Computed values

crystal  symmetry  functional  bulk modulus K [GPa]
orthorhombic ZrTiCo  Pnma  r2SCAN  139
tetragonal CdSnBi2  I-42d  r2SCAN+rVV10  36